DFT results

crystal & symmetry & system & method & remark & result \\
\hline
EtCOOH adsorbed on amorphous SiO2 with 2.1 OSiMe3 and 2.1 OH per nm² & - & coverage 0.69 per nm², intact & r2SCAN+rVV10 & distant slab atoms move, so it may depend on the cell's size; one small patch, and a learned potential made the glass; the surface is metastable, as it has a lower form; at best metastable, as a reacted form is lower in r2SCAN+rVV10 & d_min(H···O) for O-H···O hydrogen bonds donated by the surface 1.77 Å; largest change in C-O bond length on adsorption -0.028 Å; largest change in O-H bond length on adsorption 0.014 Å \\
orthorhombic YAuAl & Pnma & DFT-r2SCAN optimised structure, b0 < a0 < c0 & PBEsol + Boltzmann transport with a constant mean free path & not checked against measurements & [ρ(B) − ρ(0)]/ρ(0) (orbital, B ⊥ J, mean of three axes, Bλ = 100 T nm) 2.4 %; [ρ(B) − ρ(0)]/ρ(0) (orbital, B ⊥ J, mean of three axes, Bλ = 1000 T nm) 52 %; longitudinal orbital magnetoresistance Δρ/ρ at Bℓ = 100 T nm, averaged over three axes 1.3 %; longitudinal orbital magnetoresistance Δρ/ρ at Bℓ = 1000 T nm, averaged over three axes 24 % \\
the gas-phase dissociative ionization e⁻ + HfCl2(NH2) → HfCl2 + NH2⁺ + 2 e⁻ & - & - & B2GP-PLYP-D3(BJ)//ωB97X-D3(BJ) & not checked against measurements; spin-contaminated & minimum energy thermochemically required for the reaction at 0 K 15.65 eV \\
layer of C adatoms on the Si-terminated TiSi(210) surface (b < c < a setting) & - & 0.97 nm² of surface per periodic cell & r2SCAN+rVV10//rev-vdW-DF2 & not checked against measurements; the surface itself rearranges; at best metastable in rev-vdW-DF2 & average formation energy per adsorbed species at 10.3 per square nanometre, relative to CH4 and H2 in the gas phase 2.38 eV \\
Si–Si bond cleavage by aqueous F⁻ at the (100)-like SiH(OH)-Si edge site of the H-terminated Si10 cage cluster & - & 3 additional explicit H₂O, etchant at 1 mol L⁻¹, associative reaction path & ωB97M-V/SMD//B3LYP-D4 & this method missed its lab check & Gibbs energy of activation at 25 °C taken as the largest increase from the reactants or any preceding minimum 44.6 kJ/mol; log10(k_Eyring/s⁻¹) per bond at 25 °C with 1 mol/L etchant 5.0; common logarithm of the per-bond second-order rate constant k2 in L mol⁻¹ s⁻¹ (Eyring theory, 25 °C, infinite dilution) 5.0 \\
amorphous mixed oxide of indium, gallium and zinc in the atomic proportions 3:1:1 & - & Zn atom (bonded to 4 O; 3.09 Å from the defect) at interstitial H (charge -1; as a hydroxyl; nearest metals In at 2.5 Å, Zn at 2.7 Å, In at 2.7 Å, In at 2.8 Å and Zn at 3.1 Å) & DFT-r2SCAN & not checked against measurements; a learned potential made the glass; it may ionize in a larger cell; metals trap two of the electrons, and in HSE06 such forms are almost never as stable as charge +1; without the cell's charged background, about 0.2 eV higher per unit of positive charge; with the core hole its sign may differ & Zn 1s BE shift (initial state only) vs. mean Zn BE of the defect-free film -0.01 eV; initial-state Zn 1s core-level shift (CLS) from the same atom's binding energy in the pristine structure 0.06 eV \\
amorphous-state AlOF & - & reaction Al* + F* + CH4(g) → Al(CH3)* + HF(g) at a top Al atom (originally bonded to 4 F and 2 O), with surface reconstruction, 1.39 nm² surface cell & HSE06-D3(BJ)//r2SCAN+rVV10 & not checked against measurements; one site of one small amorphous model & ΔE_rxn for the ligand-uptake step 2.01 eV \\
cubic copper (Cu) & Fm-3m & (5 -1 1) face, non-reconstructed, misoriented from the (100) plane & r2SCAN+rVV10 on rescaled PBEsol geometries & not checked against measurements & vacuum work function 4.55 eV \\